{"compound": "rhombohedral Sn2Sr3GeF18", "space_group": "R32, No. 155", "method": "hybrid DFT (HSE06)", "excess enthalpy over a mechanical mixture of P312 SrSnF6 and P312 SrGeF6 [meV/atom]": 2.564}